Calculated properties

Formula, System, Functional, Mean Born effective charge of nitrogen at right angles to the c axis [e], Mean Z*33 of N (3 ∥ c) [e]
"wz-GaN:Ca,Ti with 8.33% Ca and 8.33% Ti as percentages of all cation sites", "(0001) film, biaxial strain ε = 0%, one quasi-random cation arrangement in a Ga₄₀Ca₄Ti₄N₄₈ cell", r2SCAN+rVV10, -2.72, -2.88